We ran DFT-PBEsol on ordered Cd0.6Zn0.3Hg0.1Se0.2Te0.8 (space group C2) and found that its formation energy per atom is -0.28 eV atom⁻¹.
We ran DFT-PBEsol on the neutral Va_Nb defect (site 1 of 4) in TiNb2AlC2 (space group P3m1) (48-site supercell, all Δμ = 0 relative to the elemental phases) and found that its formation enthalpy is 4.17 eV.
When the (010) surface of NiCuAl (space group Imm2) (5.0 Å film) is calculated with AM05, the average DOS within approximately ±0.2 eV of the Fermi level is 0.501 states/eV per atom.
When the neutral Va_Si defect (site 2 of 2) in ordered Ge0.5Si2.5N4 (space group I-4) (calculated in a cell of 28 atoms) is calculated with DFT-PBEsol, the total magnetic moment per cell is 4 μ_B and the highest spin moment of any atom is 0.426 μ_B.
We ran DFT (LDA) on the (100) face of lanthanum aluminium oxide (LaAlO3) (space group I4/mcm) (8.1 Å thick layer) (remark: doubtful: it includes the strain energy of another functional's geometry) and found that its specific surface energy is 1.63 J/m^2.
When the (11-20) surface of MgZnTe2 (space group R3m) (8.8 Å film) is calculated with HSEsol, the computed band gap Eg is 2.92 eV.
When ordered NiGe0.5Si0.5 (space group P2_1) is calculated with DFT-PBE, the volume per atom is 12.4 A^3/atom.
We ran LAK on AuPTeI (space group Pmc2_1) and found that its volume per atom is 31.5 A^3/atom.
When the (10-10) surface of Tl3InGa2C3 (space group P-62m) (16.0 Å film) is calculated with DFT-PBEsol, the average DOS within approximately ±0.2 eV of the Fermi level is 0.213 states/eV per atom.
When TiWO4 (space group Pc) is calculated with DFT-PBEsol, the volume per atom is 9.9 A^3/atom.
When the (010) surface of TiTaGe2 (space group Amm2) (6.0 Å film) is calculated with DFT-PBE (remark: doubtful: it includes the strain energy of another functional's geometry), the specific surface energy is 1.64 J/m^2.
We ran DFT-PBE on the C_N defect (next to 4 Al) in InGa3Al2N6 (space group P3m1) (1 in every 18 substituted) and found that its total magnetic moment per cell is 0.989 μ_B and its highest spin moment of any atom is 0.261 μ_B.